Computed values

rhombohedral InSb [R-3m] | r²SCAN+rVV10 | B_0: 43 GPa [expt.: InSb (zincblende, F-43m): bulk modulus = 47 GPa]
Mn5PdPt4 [C2/m] | r2SCAN | B_0: 174 GPa
cubic BeB2 [F-43m] | r2SCAN | B_0: 222 GPa [expt.: BeB2 (phase not stated): bulk modulus = 163 GPa (ceramic, contains small amount of Be2B, density 2.25 g/cm3)]
tetragonal Hf4TaBC4 [I4/m] | r2SCAN | B_0: 248 GPa
orthorhombic Cu3FeO3 [Amm2] | r²SCAN+U | B_0: 111 GPa
orthorhombic Mn3Co2Ga [Cmmm] | r2SCAN | B_0: 126 GPa
Sc2Se3 [Fddd] | r2SCAN | B_0: 52 GPa
monoclinic AlCr4SiS8 [P21] | r²SCAN+U | B_0: 60 GPa